{"compound": "GaPSe4", "space_group": "I-4", "method": "r2SCAN meta-GGA", "volume [Å³ per atom]": 27}
{"compound": "magnesium aluminum germanide (MgAl2Ge2)", "space_group": "P-3m1", "method": "r2SCAN+rVV10", "volume [Å³ per atom]": 20}